Compound & System & Theory & Remark & Transition level above valence band of amorphous In3GaZn2O8 (+2/0) [eV] \\
\hline
near-interface oxygen vacancy in a-HfO₂/a-In₃GaZn₂O₈ & layer: amorphous In₃GaZn₂O₈, distance from interface 1: 2.5 Å, bonded atoms: 3 In + 1 Zn & HISS & one site in one model; the glass itself may hold the carrier; a lower structure may be missing; the same calculation in HSE06 missed its lab check & 2.83 \\